According to r2SCAN on HSE06 geometries, the Ge<sub>Zr</sub>–F<sub>i</sub> pair in m-ZrO<sub>2</sub> (charge 0, spin 1/2, about C1 symmetry, nucleus: O with 3 Zr at 2.06 to 2.14 Å, 2.49 Å from the atom with the most spin) (remark: a lower, rearranged state exists) has a ¹⁷O quadrupole coupling constant of -0.91 MHz and an atomic spin population (Voronoi partitioning) of 0.043 electrons.

At the DD-PBE0 on HSE06 geometries level, the Nb<sub>Al</sub> defect in α-Al<sub>2</sub>O<sub>3</sub> (R-3c, rhombohedral) (charge +1, spin 1/2, about C1 symmetry, nucleus: O with 3 Al at 1.86 to 1.99 Å and 1 Nb at 2.01 Å, 2.01 Å from the atom with the most spin) (remark: the sign means little, as η is near 1) shows a ¹⁷O quadrupole coupling constant of 2.57 MHz.

At the r2SCAN on HSE06 geometries level, the Fe<sub>Hf</sub> defect in hafnon (HfSiO<sub>4</sub>) (charge 0, spin 3, about C1 symmetry, nucleus: O with 1 Si at 1.63 Å, 1 Fe at 2.11 Å and 1 Hf at 2.26 Å, 2.11 Å from the atom with the most spin) (remark: the ground state is unsure; the sign means little, as η is near 1) shows a ¹⁷O quadrupole coupling constant of 2.85 MHz.

According to r2SCAN on HSE06 geometries, Y on Hf's site next to Zr on Hf's site in monoclinic HfO2 (P21/c) (charge +1, spin 1, about C1 symmetry, nucleus: O with 3 Hf at 2.06 to 2.16 Å, 2.6 Å from the atom with the most spin) has a ¹⁷O quadrupole coupling constant of -1.74 MHz and an atomic spin population (Voronoi partitioning) of 0.116 electrons.

At the r2SCAN on HSE06 geometries level, Sc on Mg's site next to interstitial H in MgO (Fm-3m) (charge +1, spin 1/2, about C3v symmetry, nucleus: O with 1 H at 1.98 Å, 5 Mg at 2.08 to 2.23 Å and 1 Sc at 2.13 Å, 1.98 Å from the atom with the most spin, mean of 3 alike) (remark: this charge is never the stable one) shows a ¹⁷O quadrupole coupling constant of 0.45 MHz and an atomic spin population (Voronoi partitioning) of 0.098 electrons.